compound & space group & system & theory & result \\
\hline
ScTi$_2$InC & #123 & - & r2SCAN & DOS near E$_F$ (about ±0.2 eV) 0.627 states/eV per atom; Drude plasma energy ħω_p averaged over directions 3.230 eV; unscreened plasma energy in the basal plane 3.147 eV; Drude plasma energy ħω_p along the c axis 3.391 eV; (ρλ)_avg over directions 15.51 10⁻¹⁶ Ω m²; ab-plane ρ × λ 16.11 10⁻¹⁶ Ω m² \\
InGaSSe & #156 & -0.75% biaxial strain in the (0001) plane & MS-B86bl & calculated VBM–CBM gap 1.03 eV \\